Calculated properties

Q: What does RPBE give for tetragonal Sc₄AsS₃ (100) (I4/mmm, tetragonal)?
A: The adsorption energy of N by RPBE is 0.70 eV.

Task: estimate the RPBE result for the (10-14) surface of SrGaGe (P63/mmc).
Answer: adsorption energy of N by RPBE 0.41 eV